DFT results

Task: estimate the PET-MAD (a learned potential, unrelaxed) result for S substituting for Si on the film side of the interface between Si and amorphous Ti₀.₅₀Si₀.₅₀ (sample 6, site 5, coordinated by 6 Ti and 2 Si).
Answer: E_seg relative to the bulk -1.60 eV